Compound  Symmetry  Case  Theory  Remark  Substitution energy E_sub [eV]
AlB2-type zirconium diboride  -  substitutional Nb impurity at the Zr site, 1 in 8  r2SCAN+SOC  -  0.93
Hf3Ge  P1  Ga substituting for Ge, 1 in 8  r²SCAN  -  0.82
L12 Fe₃Ge  -  substitutional Co impurity at the Fe site, 1 in 24  r²SCAN  -  0.08
NaCl-type magnesium selenide  -  substitutional Ge impurity at the Se site, 1 in 27  GGA-PBEsol  doubtful  4.25
cadmium silicon phosphide  I-42d  substitutional Se impurity at the Si site, 1 in 8  GGA-PBEsol  -  2.75
RhCoCu2Al6  P3m1  Fe substituting for Al (next to 6 Al, 1 Co, 1 Cu and 3 Rh), 1 in 18  SevenNet-0 (machine-learned potential)  -  1.25
α-PbO2  Pbcn  Ni substituting for Pb, 1 in 8  GGA-PBEsol  -  1.79
Al₂ZnNiIr₂Zr₃  Cm  substitutional Ta impurity at the Zr site (site 1 of 2), 1 in 9  MS-B86bl  doubtful: it includes the strain energy of another functional's geometry  0.92
Cs2NaYbCl6  Fm-3m  Sr substituting for Na, 1 in 4  rev-vdW-DF2  -  1.00
monoclinic gallium sesquisulfide  Cc  substitutional Hg impurity at the Ga site (site 1 of 2), 1 in 16  BEEF-vdW  doubtful: it includes the strain energy of another functional's geometry  2.66
MoWSSe₃  -  substitutional Nb impurity at the W site in a sheet, 1 in 6  PET-OMat-S (machine-learned potential)  -  -1.00
LaZnC  C2/m  Ni substituting for Zn, 1 in 8  r²SCAN  -  0.40